Computed values

Formula & Space group & Theory & Remark & E_f [eV/atom] \\
\hline
Br4Cl2InLu & C2, #5 & r2SCAN & doubtful: it includes the strain energy of another functional's geometry & -1.77 \\
SnCdSSe & P2/m & HSE06 & doubtful: it includes the strain energy of another functional's geometry & -0.46 \\
AgIn6Sn & P4/mmm & PET-MAD-S 1.6 (machine-learned potential) & doubtful: it relaxed to a cell whose proportions differ from the given one's by over 8% & 0.05 \\
HfPtSe6V & P3m1, #156 & LDA & doubtful: it includes the strain energy of another functional's geometry & -0.75 \\
NiRh & I4_1/amd, #141 & LDA & doubtful: it includes the strain energy of another functional's geometry & 0.03 \\
Cu2GeHgSe2Te2 & C2, #5 & MACE-MPA-0 (machine-learned potential) & - & -0.20 \\
Pt6SiSr2 & C2/m, #12 & PET-OMat-S (machine-learned potential) & - & -0.72 \\
PtGe4S2Te3 & Cm & HSE06 & doubtful: it includes the strain energy of another functional's geometry & -0.01 \\